Calculated properties

We ran rev-vdW-DF2 on an ordered monolayer of the carboxylic acid C12H24O3 (R-COOH → RCOO* + H*, R = 11-hydroxyundecyl, H* on a surface anion) on bare (10-10)-oriented AlN surface (2.59 molecules/nm², 2 per cell) (remark: this kind of calculation missed its lab check; such changes were mostly too negative) and found that its change in work function on coating (the step in the vacuum level, with no band bending) is -1.30 eV. When an ordered monolayer of the carboxylic acid C11H5F17O2 (R-COOH → RCOO* + ½ H2, R = 1H,1H,2H,2H-perfluorodecyl) on bare Ti(0001) (2.25 molecules per nm², 1 per cell) is calculated with optB88-vdW on rev-vdW-DF2 geometries (remark: this kind of calculation missed its lab check; r2SCAN+rVV10's magnetism here may be an artefact; such changes were mostly too negative; noisy by about 0.05 eV; a carboxylate has bent over, and binds through its carbon too; without spin, though the layer may be magnetic), the change in work function on coating is -0.90 eV. We ran r²SCAN+rVV10 on rev-vdW-DF2 geometries on an ordered monolayer of the thiol C11H25NS (R-SH → RS* + H*, R = 11-aminoundecyl, H* on a surface anion) on bare GaN(10-10) (2.43 molecules per nm², 2 per cell) (remark: this kind of calculation missed its lab check; such changes were mostly too negative) and found that its change in work function on coating (the step in the vacuum level, with no band bending) is -0.65 eV. We ran BEEF-vdW on rev-vdW-DF2 geometries on an ordered monolayer of the carboxylic acid C12H22O2 (R-COOH → RCOO* + ½ H2, R = undec-10-enyl) on pristine (111) facet of Al (4.15 molecules/nm², 2 per cell) (remark: this kind of calculation missed its lab check; such changes were mostly too negative; a thicker slab binds a little more weakly) and found that its change in work function on coating is -1.20 eV.